Computed values

Task: estimate the vdW-DF2 result for ClF₃/NiAl(110), clean surface (coverage 1.08 per nm², reacted: split into Cl (on Al and Ni) and 3 × F (on Al), 3 Cl-F bonds opened) (remark: the same calculation in r2SCAN+rVV10 missed its lab check).
Answer: reactive chemisorption energy, gas-phase reference (negative = exothermic) -12.05 eV

Q: What does dielectric-dependent range-separated hybrid r²SCAN give for an adatom of Au on free-standing monolayer 1T-HfS2 (remark: depends on the cell's size; such values missed their lab check)?
A: The (0/-1) CTL above the VBM is 2.38 eV, the (0/-1) CTL below the CBM is 0.67 eV and the vacuum-referenced (0/-1) charge transition level is -5.11 eV.

Task: estimate the r²SCAN+rVV10 on rev-vdW-DF2 geometries result for one Al atom on a free-standing 1H-TaS₂ sheet with an O impurity on one S site of the upper surface (remark: not checked against measurements; noisy, as this method makes the sheet falsely magnetic).
Answer: activation energy for passing through the sheet from above, starting from the landing site 2.86 eV and penetration barrier from below, relative to the landing site 2.80 eV

Q: What does r²SCAN on HSE06 geometries give for Cu substituting for Ti (Cu(Ti)) in anatase titania in No. 141 (charge +2, spin 5/2, about Cs symmetry, nucleus: O with 2 Ti at 1.92 to 1.94 Å and 1 Cu at 1.93 Å, 1.93 Å from the atom with the most spin) (remark: a lower, rearranged state exists; in a test radical the isotropic part was over 25% off the all-electron value)?
A: The a_iso(¹⁷O) is -13.2 MHz and the anisotropic part b of the ¹⁷O hyperfine interaction (A∥ = a_iso + 2b) is -4.45 MHz.

Q: What does r²SCAN+rVV10 give for a free-standing HfO₂ slab (parent phase: monoclinic P21/c, orientation: (100), cation layers: 3) (nothing adsorbed on either face) (remark: not checked against measurements; it may have no barrier to the lower form; only metastable)?
A: The CN_eff (cation layer 1 from the higher-E_vac side) is 5.3, the CN_eff (cation layer 2 from the higher-E_vac side) is 6.6 and the CN_eff (cation layer 3 from the higher-E_vac side) is 4.6.

Task: estimate the transition-state theory on r²SCAN+rVV10 result for the reaction MoF5* + H2 → MoHF4* + HF on β-Si3N4(0001) with 6.0 OH and 6.0 NH per nm², carrying the product of O-H* + MoF6 → O-MoF5* + HF (A = 1.50 nm², P = 10 Pa) (remark: not checked against measurements; the slab has a lower form).
Answer: log10 of the desorption rate constant of the gaseous product in s⁻¹ at 250 °C 10.4 and log10 of the reactive sticking probability at 250 °C -16.2

Task: estimate the hybrid DFT (HSE06) result for N2 on Se's site in free-standing monolayer 2H-MoSe2 (remark: the same atoms are lower as another defect; a lower bound, as the guest's own compounds aren't counted; not checked against measurements).
Answer: E^f(q = 0) at the Mo-rich limit, N chemical potential set by gaseous N₂ 2.36 eV and E^f(q = 0) at the Se-rich limit, N chemical potential set by gaseous N₂ 3.51 eV

Q: What does LAK on r²SCAN geometries give for an In atom (bonded to 6 O; 3.83 Å from the defect) at an O vacancy (charge 0; the missing O was bonded to 3 In and 1 Zn; nearest metals In at 1.9 Å, In at 2.0 Å, In at 2.4 Å, Zn at 2.7 Å and Ga at 3.6 Å) in amorphous oxide with a metal composition of In:Ga:Zn = 4:1:1 (remark: such values missed their lab check, which had only other elements; a learned potential made the glass; it may ionize in a larger cell)?
A: The ¹¹⁵In NMR quadrupolar coupling parameter C_Q is 181 MHz.

Q: What does DD-PBE0 + transition-state theory with r²SCAN prefactors give for O-site vacancy in an amorphous InGaZnO₄ model cooled at 3 K/ps (168-atom model no. 2) (remark: a learned potential made the glass; not checked against measurements; corrected for the glass's own relaxation)?
A: The log10 defect diffusivity (cm²/s), 100 °C, EF at conduction band minimum, trapping at q = 0 is -24.6, the log10 defect diffusivity (cm²/s), 200 °C, EF at conduction band minimum, trapping at q = 0 is -19.1, the log10 defect diffusivity (cm²/s), 300 °C, EF at conduction band minimum, trapping at q = 0 is -15.5 and the log10 defect diffusivity (cm²/s), 400 °C, EF at conduction band minimum, trapping at q = 0 is -13.0.

Q: What does RPBE give for tetragonal tungsten disilicide in No. 139 (C11b-type, sheared along [100] on the (011) plane, remaining stresses relaxed to zero)?
A: The true shear stress at a shear strain of 1.4% is 2.74 GPa, the true shear stress at a shear strain of 3.5% is 6.79 GPa, the true shear stress at a shear strain of 7% is 13.2 GPa, the true shear stress at a shear strain of 10.5% is 18.9 GPa and the true shear stress at a shear strain of 14% is 23.1 GPa.

Q: What does harmonic transition-state theory on RPBE//rev-vdW-DF2 give for cyclo[CH₂CH₂CH₂CH₂CH₂CH₂CH₂CH]* + * → cyclo[CH₂CH₂CH₂CH₂CH₂CH₂CHCH]* + H* over Rh(211)?
A: The log10 of the forward rate constant in s⁻¹ at 200 °C is 12.5, the log10 of the forward rate constant in s⁻¹ at 300 °C is 12.5, the log10 of the forward rate constant in s⁻¹ at 400 °C is 12.6 and the base-10 logarithm of the per-site reverse rate constant in s⁻¹ at 300 °C and unit coverages is 4.5.

Task: estimate the HSE06 on r²SCAN+rVV10 geometries result for α-PbO2-type TiO2 with 4 Ce for Ti in 8 formula units (one quasi-random cell, stress-free, space group P1) (remark: not checked against measurements; the α-PbO2-type cell is probably only metastable; the α-PbO2-type cell is partly reconstructed; the α-PbO2-type cell's phonons weren't tested).
Answer: computed energy band gap 3.36 eV

Q: What does B2GP-PLYP-D3(BJ)//ωB97X-D3(BJ) give for the gas-phase dissociative electron attachment e⁻ + IrCp(NH3) → Ir(NH3) + Cp⁻ (remark: not checked against measurements; spin-contaminated)?
A: The thermochemical threshold Eth(0 K) is 1.90 eV.

Task: estimate the a collision-limit estimate on r²SCAN-D4//PBE0-D3(BJ) result for the gas-phase reaction VCl3(OtBu) → VCl3 + OtBu (remark: not checked against measurements).
Answer: log10 of the upper-bound first-order rate constant (s⁻¹) in the high-pressure limit at 200 °C -19.5, log10 of the upper-bound first-order rate constant (s⁻¹) in the high-pressure limit at 300 °C -12.7 and log10 of the upper-bound first-order rate constant (s⁻¹) in the high-pressure limit at 400 °C -8.0

Task: estimate the r²SCAN+rVV10 result for single Ta atom on S-deficient freestanding monolayer 1T-TiS₂, one S atom removed from the top surface (as adsorbed, bottom-side approach) (remark: the atom pulls one of the sheet's from its place).
Answer: QB(Ta) 1.05 e, d_min(Ta–S) 2.28 Å and d_min(Ta–Ti) 2.82 Å

Q: What does hybrid DFT (HSE06) give for an O vacancy near the interface of amorphous HfO2 on amorphous InGa3Zn2O8 (1.0 Å into the amorphous HfO2 from interface 1, at a site bonded to 3 Hf) (remark: one site in one model; shallow levels aren't counted; includes a wider rearrangement of the stack; a lower structure may be missing)?
A: The stable charge state q for any EF in the a-InGa₃Zn₂O₈ gap is 2 e.